Formula	Symmetry	Theory	Result
rhombohedral YZnPO	R3̄m	r2SCAN meta-GGA	electron density of states mass 2.9 m_e; effective density of conduction states at 300 K 1.2e+20 per cm³; distance to the next conduction band 0.37 eV; hole mass 0.50 m_e; hole density of states mass 1.4 m_e; effective density of valence states at 300 K 4e+19 per cm³
InGeS3	P-31m	r2SCAN+rVV10	electron density of states mass 0.21 m_e; effective density of conduction states at 300 K 2.4e+18 per cm³; distance to the next conduction band 0.78 eV; hole mass 1.2 m_e; hole density of states mass 4.3 m_e; effective density of valence states at 300 K 2.2e+20 per cm³
monoclinic Sr₄AlNbO₈	P2₁/c	r2SCAN meta-GGA	electron density of states mass 6.4 m_e; effective density of conduction states at 300 K 4.1e+20 per cm³; distance to the next conduction band 0.00 eV; hole mass 17 m_e; hole density of states mass 9.0 m_e; effective density of valence states at 300 K 6.8e+20 per cm³
monoclinic Tl₃Pb₂USe₆	C2/m	r2SCAN+rVV10	electron density of states mass 8.6 m_e; effective density of conduction states at 300 K 6.3e+20 per cm³; distance to the next conduction band of its spin 0.01 eV; hole mass 2.0 m_e; hole density of states mass 2.3 m_e; effective density of valence states at 300 K 8.8e+19 per cm³
triclinic Sr₂La₂MgTi₃O₁₂	P1	r2SCAN meta-GGA	electron density of states mass 2.3 m_e; effective density of conduction states at 300 K 8.6e+19 per cm³; distance to the next conduction band 0.45 eV; hole mass 3.0 m_e; hole density of states mass 4.1 m_e; effective density of valence states at 300 K 2.1e+20 per cm³
CsZn2InCl8	R-3	r2SCAN+rVV10	electron density of states mass 0.73 m_e; effective density of conduction states at 300 K 1.6e+19 per cm³; distance to the next conduction band 2.12 eV; hole mass 6.9 m_e; hole density of states mass 12 m_e; effective density of valence states at 300 K 1.1e+21 per cm³
monoclinic SrAgF₅	C2/c	r2SCAN meta-GGA	electron density of states mass 6.6 m_e; effective density of conduction states at 300 K 4.3e+20 per cm³; distance to the next conduction band of its spin 0.00 eV; hole mass 1.9 m_e; hole density of states mass 5.0 m_e; effective density of valence states at 300 K 2.8e+20 per cm³
Rb3NaHg2H8	P-3m1	r2SCAN meta-GGA	electron density of states mass 0.88 m_e; effective density of conduction states at 300 K 2.1e+19 per cm³; distance to the next conduction band 0.62 eV; hole mass 1.8 m_e; hole density of states mass 4.8 m_e; effective density of valence states at 300 K 2.6e+20 per cm³